Simulation summary

PBEsol gives BGe2P (I-42d) a bulk modulus B_0 of 107 GPa. PET-OMat-S+D3(BJ) (machine-learned potential) predicts that Na2ThCl6 (P-31m) has a bulk modulus B_0 of 12 GPa. PBEsol predicts that VGeSb (I4mm) has a bulk modulus B_0 of 120 GPa. PBEsol predicts that VWN2 (P-62m) has a bulk modulus B_0 of 388 GPa. PBEsol predicts that Ga5PBi3Sb (Imm2) has a bulk modulus B_0 of 49 GPa. PET-OMat-S (machine-learned potential) predicts that TaPtIn (F-43m) has a bulk modulus B_0 of 156 GPa. PET-OMAD-S (machine-learned potential) predicts that Hf4InC2Se (P-6m2) has a bulk modulus B_0 of 140 GPa. PET-MAD-S 1.6 (machine-learned potential) predicts that K2PbBi2 (Ibam) has a bulk modulus B_0 of 13 GPa. PET-MAD-S 1.6 (machine-learned potential) predicts that KCaP (P4/nmm) has a bulk modulus B_0 of 26 GPa. PBEsol predicts that Pt2Zn4AlSi (P-6m2) has a bulk modulus B_0 of 144 GPa. PBEsol predicts that RbSnS2F (P2_1/m) has a bulk modulus B_0 of 27 GPa. PBEsol predicts that Ca2HfTaSb4 (P2/m) has a bulk modulus B_0 of 65 GPa. PET-MAD-S 1.6 (machine-learned potential) gives Na3Li3H4At2 (C222) a bulk modulus B_0 of 21 GPa. PET-OMAD-S (machine-learned potential) predicts that Cu6MgAl (P-6m2) has a bulk modulus B_0 of 119 GPa. PET-OMAD-S+D3(BJ) (machine-learned potential) gives KLi2Sb (Pmmn) a bulk modulus B_0 of 21 GPa. PBEsol predicts that LaPtBiO6 (P312) has a bulk modulus B_0 of 132 GPa. PBEsol gives hexagonal close-packed barium a bulk modulus B_0 of 8 GPa. Experimentally, Ba (Im-3m) has a bulk modulus of 10.3 GPa (300 K). PBEsol predicts that Mg6HfO8 (Fm-3m) has a bulk modulus B_0 of 131 GPa. PET-OMAD-S (machine-learned potential) predicts that SnPb2SiO8 (C2/m) has a bulk modulus B_0 of 165 GPa. PET-MAD-S 1.6 (machine-learned potential) gives SrCaZn2Cl8 (I-4) a bulk modulus B_0 of 40 GPa. PET-OMat-S (machine-learned potential) predicts that Zn7S4Se3 (R3m) has a bulk modulus B_0 of 62 GPa. rVV10 predicts that Sn2MoS2Se4 (P-3m1) has a bulk modulus B_0 of 38 GPa. PBEsol predicts that TaNbCu3Ag3 (P4mm) has a bulk modulus B_0 of 167 GPa. PBEsol predicts that PbSi3C3Sn (Pm) has a bulk modulus B_0 of 76 GPa. PBEsol predicts that Zr2PdSi2 (P4/mbm) has a bulk modulus B_0 of 164 GPa. PET-OMAD-S (machine-learned potential) predicts that Sn2Si5Ge (Pm) has a bulk modulus B_0 of 67 GPa. PBEsol predicts that MoW2Mn6Pt3 (C2/m) has a bulk modulus B_0 of 280 GPa. GAM predicts that Li2LaGaO4 (I-42m) has a bulk modulus B_0 of 85 GPa. PBEsol gives NbAu4 (C2/m) a bulk modulus B_0 of 190 GPa. HSE06 predicts that TiRuCoGa (F-43m) has a bulk modulus B_0 of 227 GPa. PBEsol predicts that TaCu2Al (P4/mmm) has a bulk modulus B_0 of 169 GPa. MACE-MPA-0 (machine-learned potential) gives Ru2Ga3 (I4/mmm) a bulk modulus B_0 of 175 GPa.